[MACE-MPA-0+D3(BJ) (machine-learned potential)] 6H-lead(II) iodide, nanosheet, 1 layer thick: cleavage energy = 0.19 J/m2
[rVV10] Ag2SSe3SiSr (space group P1), neutral selenium vacancy (VSe) (site 3 of 3), supercell size: 32 atoms: computed maximum gap around the Fermi energy = 0.864 eV, computed E_LUMO − E_HOMO = 0.864 eV
[DFT-PBEsol] CoNi2Pd2 (space group I4/mmm), neutral nickel on the cobalt site (NiCo), 25-atom cell, chemical potentials of the pure elements: energy of formation = -0.06 eV
[DFT-HSE06] InTe (space group I4/mcm), (101) surface, 10.8 Å film: electron affinity = 4.11 eV
[DFT-PBEsol] LiNaTe2Zn(11-20) surface (space group P3m1), 8.8 Å thick: VBM depth below vacuum = 4.99 eV
[DFT-PBEsol] As3La8PS4 (space group R-3m): average DOS within approximately ±0.4 eV of the Fermi level = 0.388 states/eV per atom
[SevenNet-l3i5 (machine-learned potential)] SnAsTe3 (space group P21/m) (remark: doubtful: it relaxed to a cell whose proportions differ from the given one's by over 8%): ΔH_f = -0.10 eV atom⁻¹
[HSE06+D3(BJ)] GdIS (space group Pmmn), nanosheet, 1 layer thick: hole eff. mass (directional harmonic avg.) = 0.441 m0, maximum site-projected spin moment = 7.017 Bohr magnetons